Calculated properties

formula, space group, theory, "electrons per atom (filled shells, Ta 5d)", "band centre from the Fermi level (filled shells, Ta 5d) [eV]", "electrons per atom (filled shells, Mo 4d)", "band centre from the Fermi level (filled shells, Mo 4d) [eV]", "electrons per atom (filled shells, Co 3d)", "band centre from the Fermi level (filled shells, Co 3d) [eV]"
TaMoCo4, #216, r2SCAN, 4.1, -2.65, 5.5, -2.33, 7.7, -2.88